- h-BN (space group P63/mmc, No. 194), complex formed by a N vacancy defect and Mg at the B position, -2 charge state, lattice parameters fixed at experimental values: r2SCAN (remark: such values missed their lab check, which had only other elements) initial-state EB(defective) − EB(pristine) for B 1s, averaged over 2 atoms 1.7 Å from the defect center -2.29 eV, initial-state EB(defective) − EB(pristine) for B 1s, averaged over 2 atoms 2.7 Å from the defect center -2.51 eV, initial-state B 1s core-level shift ΔEB with respect to the perfect crystal for the atom at 2.8 Å from the defect centre -1.04 eV, initial-state EB(defective) − EB(pristine) for B 1s, averaged over 2 atoms 3.4 Å from the defect center -2.34 eV, B 1s binding energy shift from the defect-free crystal in the initial-state approximation, for one atom 3.5 Å from the defect centre (lower value of 2 site types at this distance) -2.32 eV, mean B 1s BE shift vs. defect-free bulk in the initial-state approximation (2 atoms 3.5 Å from the defect centre, higher-valued of 2 groups at this distance) -0.81 eV
- cubic BAs, Be at the B position, in the q = -1 charge state: r2SCAN (remark: such values missed their lab check, which had only other elements; one k-point can split like atoms by about 0.3 eV) initial-state EB(defective) − EB(pristine) for B 1s, averaged over 11 atoms 3.4 Å from the defect center -0.44 eV